{"compound": "BiSn2Sr2", "space_group": "Cmmm", "method": "r²SCAN+rVV10", "ε2 at 3 eV excluding the intraband (Drude) term": 13, "ε2 at 5 eV excluding the intraband (Drude) term": 5.4}
{"compound": "BaCa3Ni", "space_group": "Pm-3m", "method": "r2SCAN meta-GGA", "ε2 at 0.5 eV excluding the intraband (Drude) term": 30, "ε2 at 0.75 eV excluding the intraband (Drude) term": 29, "ε2 at 1 eV excluding the intraband (Drude) term": 21, "ε2 at 1.25 eV excluding the intraband (Drude) term": 22, "ε2 at 1.5 eV excluding the intraband (Drude) term": 17, "ε2 at 2 eV excluding the intraband (Drude) term": 9.3}
{"compound": "MgAgAu4", "space_group": "C2/m", "method": "r2SCAN meta-GGA", "ε2 at 0.5 eV excluding the intraband (Drude) term": 42, "ε2 at 0.75 eV excluding the intraband (Drude) term": 25, "ε2 at 1 eV excluding the intraband (Drude) term": 25, "ε2 at 1.25 eV excluding the intraband (Drude) term": 19, "ε2 at 1.5 eV excluding the intraband (Drude) term": 13, "ε2 at 2 eV excluding the intraband (Drude) term": 6.0}
{"compound": "Pd3Y2Ge4", "space_group": "Cmce", "method": "r2SCAN meta-GGA", "ε2 at 3 eV excluding the intraband (Drude) term": 11, "ε2 at 5 eV excluding the intraband (Drude) term": 8.7}
{"compound": "PtIr2Rh2", "space_group": "P-3m1", "method": "r2SCAN meta-GGA", "ε2 at 0.5 eV excluding the intraband (Drude) term": 189, "ε2 at 0.75 eV excluding the intraband (Drude) term": 113, "ε2 at 1 eV excluding the intraband (Drude) term": 75, "ε2 at 1.25 eV excluding the intraband (Drude) term": 50, "ε2 at 1.5 eV excluding the intraband (Drude) term": 40, "ε2 at 2 eV excluding the intraband (Drude) term": 34}
{"compound": "ZrPt3", "space_group": "P63/mmc", "method": "r2SCAN meta-GGA", "ε2 at 0.5 eV excluding the intraband (Drude) term": 19, "ε2 at 0.75 eV excluding the intraband (Drude) term": 25, "ε2 at 1 eV excluding the intraband (Drude) term": 26, "ε2 at 1.25 eV excluding the intraband (Drude) term": 26, "ε2 at 1.5 eV excluding the intraband (Drude) term": 37, "ε2 at 2 eV excluding the intraband (Drude) term": 34}
{"compound": "Ag10CaBa", "space_group": "Pmmm", "method": "r2SCAN meta-GGA", "ε2 at 0.5 eV excluding the intraband (Drude) term": 78, "ε2 at 0.75 eV excluding the intraband (Drude) term": 32, "ε2 at 1 eV excluding the intraband (Drude) term": 22, "ε2 at 1.25 eV excluding the intraband (Drude) term": 17, "ε2 at 1.5 eV excluding the intraband (Drude) term": 14, "ε2 at 2 eV excluding the intraband (Drude) term": 6.4}
{"compound": "RuV2B2", "space_group": "Cmmm", "method": "r2SCAN meta-GGA", "ε2 at 0.5 eV excluding the intraband (Drude) term": 43, "ε2 at 0.75 eV excluding the intraband (Drude) term": 38, "ε2 at 1 eV excluding the intraband (Drude) term": 36, "ε2 at 1.25 eV excluding the intraband (Drude) term": 36, "ε2 at 1.5 eV excluding the intraband (Drude) term": 30, "ε2 at 2 eV excluding the intraband (Drude) term": 28}